LuO4Y(0001) (P3m1) by r²SCAN+rVV10 (remark: may be polar) => surface energy per unit area 1.37 J/m²
AsLiO6Te(0001) (P-31c) by DFT-r2SCAN (remark: may be polar) => surface energy per unit area 0.99 J/m²
Bi4O4Se3(100) (Cm) by DFT-r2SCAN (remark: may be polar) => surface energy per unit area 0.45 J/m²
Fe3MnSi4(10-11) (R3) by DFT-r2SCAN => surface energy per unit area 1.95 J/m²